Q: What does r2SCAN give for Ti2VC3 in Immm?
A: The ρλ product is 11.8 10⁻¹⁶ Ω m², the best-axis ρλ product is 10.4 10⁻¹⁶ Ω m², the ρ0λ along the worst transport axis is 15.5 10⁻¹⁶ Ω m² and the spin polarization of the current (negative for minority spin) is 0.00 %.